Ru2Ga3 (I4/mmm)
functional: r²SCAN
volume: 13.8 Å³ per atom